r2SCAN meta-GGA predicts that BaMn2BiAs in I4mm (remark: not the ground state; doubtful: it relaxed to a cell whose proportions differ from the given one's by over 8%) has a B0 of 39 GPa.